Q: What does B2GP-PLYP-D3(BJ)//ωB97X-D3(BJ) give for the gas-phase electron-impact dissociative ionization CH2ClCH2Cl + e⁻ → Cl⁺ + CH2ClCH2 + 2e⁻ (parent molecule: 1,2-dichloroethane) (remark: this method's mean absolute error is over its lab check's limit)?
A: The thermochemical threshold at 0 K is 16.34 eV.

Q: What does CCSD(T)//ωB97X-D3(BJ) give for the dissociation of an isolated GeCl3I molecule into GeCl3 and I⁻ upon capture of a free electron (remark: not checked against measurements)?
A: The thermochemical threshold at 0 K is -0.40 eV.

Task: estimate the transition-state theory on CCSD(T)//PBE0-D3(BJ) result for the gas-phase reaction TaH5 + H2O → TaH4(OH) + H2 (remark: not checked against measurements; the reactants first form a complex; the barrier from the reactants' complex may be much higher; at the collision or kT/h limit).
Answer: log10(k′/s⁻¹), with k′ the pseudo-first-order rate constant at 100 Pa co-reactant and 200 °C 7.0

Task: estimate the r2SCAN with HSE06 band edges result for Sn on Ga's site in alpha-Ga2O3 (R-3c) (remark: this method missed its lab check).
Answer: maximum stable charge state, q_max 1 e and lowest stable net charge 0.00 e

Q: What does ωB97M-V//ωB97X-D3(BJ) give for the gas-phase ion-pair formation e⁻ + AlH(nPr) → Al(nPr)⁺ + H⁻ + e⁻ (remark: not checked against measurements)?
A: The thermochemical threshold at 0 K is 8.43 eV.

Q: What does PBEsol give for Cr migration by the interstitial mechanism in α-quartz SiO2 (P3221) (path: the lowest for long-range travel along one line, charge 0) (remark: a rival form or path lies close; not checked against measurements)?
A: The volume of migration, defined as +∂Em/∂p is -12.8 Å^3.

Q: What does ωB97X-D3(BJ) give for gaseous RhCp(CO)(OH2) (name: aqua(carbonyl)(cyclopentadienyl)rhodium)?
A: The zero-point energy is 3.205 eV.

Task: estimate the PBE0-D3(BJ)//ωB97X-D3(BJ) result for gaseous InMe3(thf) (name: trimethyl(tetrahydrofuran)indium) (remark: not checked against measurements; the ion is at best metastable; a dipole-bound anion wouldn't show in this basis).
Answer: AEA to a weakly bound anionic complex of fragments -0.04 eV

Q: What does PBE0-D3(BJ)//ωB97X-D3(BJ) give for the dissociative attachment process e + CH2(SiCl3)2 → Cl + SiCl3CH2SiCl2⁻ in the gas phase (parent molecule: bis(trichlorosilyl)methane) (remark: not checked against measurements)?
A: The thermochemical threshold at 0 K is 2.06 eV.

Q: What does TASK give for interstitial H near the amorphous-SiO2-on-amorphous-InGaZnO4 interface (model 2) (1.5 Å into the amorphous SiO2 from interface 1, bonded to 1 O at charge +1, bonded to 1 O at charge -1) (remark: one site in one model; a metastable level in HSE06; includes a wider rearrangement of the stack; the H stays a proton, with its electrons on the stack's own atoms; the same calculation in HSE06 missed its lab check)?
A: The E(0/-1) − EV, with EV of amorphous InGaZnO4 is 2.01 eV.

Task: estimate the r2SCAN-D4/SMD//B3LYP-D4 result for the aqueous cleavage of the Si-N bond of Si(OH)3-NHSiH3 (a cluster model of silicon nitride) by water (helped by acetic acid) (3 further explicit waters, etchant at 1 mol/L, associative path) (remark: this method missed its lab check; ωB97M-V's Si-N barriers are far below those from measured etch rates).
Answer: overall free-energy barrier ΔG‡ (25 °C, largest climb from the reactants or any earlier minimum) 40.6 kJ mol⁻¹ and log10 of the Eyring rate constant per bond (s⁻¹) at 25 °C and 1 M etchant 5.7

Q: What does r2SCAN+rVV10 give for the reaction O-[C6H11]* + Hf(NMe2)4 → O-Hf(NMe2)3* + [C6H11]NMe2 (Hf(NMe2)4 = tetrakis(dimethylamido)hafnium) at a full inhibitor layer of 3-hexyne (bound by hexyne + H* → C6H11*; 2.5 per nm²), less one molecule per cell, on amorphous HfO2 with 6.7 OH per nm² (1.19 nm² cell) (remark: an unconfirmed saddle; one patch of a glass that a learned potential made)?
A: The atoms-in-molecules (AIM) charge of the reacting O atom at the transition state is -1.20 e, the atoms-in-molecules (AIM) charge of the reacting C atom at the transition state is 0.38 e, the atoms-in-molecules (AIM) charge of the reacting Hf atom at the transition state is 2.48 e and the atoms-in-molecules (AIM) charge of the reacting N atom at the transition state is -1.08 e.

Task: estimate the BEEF-vdW on rescaled rev-vdW-DF2 geometries result for one Sn atom filling a single Co vacancy 0.1 Å beneath the Co/Si-terminated (100) facet of CoSi (Sn relaxes off the site) (remark: the same calculation in rev-vdW-DF2 missed its lab check on pure metals; the clean slab may be magnetic; metastable, as the impurity lies lower away from the site).
Answer: substitution energy (Sn taken from solid α-Sn, Co returned to ferromagnetic solid Co) 0.30 eV

Q: What does r2SCAN with semicore states give for an O atom (bonded to 2 In and 1 Ga at 1.82 to 2.09 Å) in InGaZnO4 in a low-density amorphous state at 5.24 g/cm³ (defect-free, quenched sample 8) (remark: such values missed their lab check; a learned potential made the glass)?
A: The oxygen-17 quadrupolar coupling C_Q is 5.75 MHz.

Q: What does DD-PBE0 on r2SCAN+rVV10 geometries give for BaSnO3 crystallized in a perovskite lattice ((111) film at -2% biaxial strain, space group R-3m) (remark: not checked against measurements)?
A: The calculated bandgap energy is 3.3 eV.

Task: estimate the ωB97X-D3(BJ) result for gaseous ZnCpCl⁻ (doublet, rearranged, anion of: chloro(cyclopentadienyl)zinc).
Answer: d_min(Zn–C) 2.300 angstrom and r(Zn-Cl) 2.316 angstrom